Calculations on the neutral silicon vacancy (V_Si) (10-fold site) in Zr4NiSi4 (C2/m, #12) (27-atom host supercell, chemical potentials taken from the elemental phases) with DFT-PBEsol yield an energy of formation of 3.45 eV.

With DFT (r2SCAN), we obtain for a molybdenum dopant on a ruthenium site (Mo_Ru) in RuAl2 (Fddd, #70) (1 out of 8) (remark: doubtful: the moment doesn't fit the electron count, so bands are partly filled on this k-mesh) a net spin magnetisation per cell of 1.187 μB and a maximum local spin moment of 0.557 μB.

With EV93, we obtain for Nb4W3 (Cm, #8) a density of states within about 0.2 eV of the Fermi energy of 0.794 states/eV per atom.

With DFT (r2SCAN), we obtain for Na4Cd4P2BiSb (Pm) a power reflection coefficient at 589 nm of 36.81 %, a refractive index n (λ = 589 nm) of 3.536, an absorption index k at 589 nm of 1.345, a refractive index n (λ = 193 nm) of 0.857 and an absorption index k at 193 nm of 2.066.

With SOGGA, we obtain for the RhPt2Pd8(001) surface (C2/m, #12) (film thickness 5.9 Å) a calculated energy gap of 0.00 eV.

Calculations on the La2IrPd(110) surface (P4/mmm, #123) (film thickness 7.6 Å) with r2SCAN+SOC yield a calculated energy gap of 0.00 eV.

With PET-OMat-S (machine-learned potential), we obtain for AuAg3 (C2/m) an average volume per atom of 17.8 A^3/atom.

Calculations on a neutral nickel-on-aluminum antisite defect (Ni_Al) (next to 6 Al, 2 Co, 2 Ir and 4 Ni) in IrCoNi4Al6 (I4mm, #107) (24-site supercell) with DFT (r2SCAN) yield a density of states within about 0.4 eV of the Fermi energy of 0.575 states/eV per atom.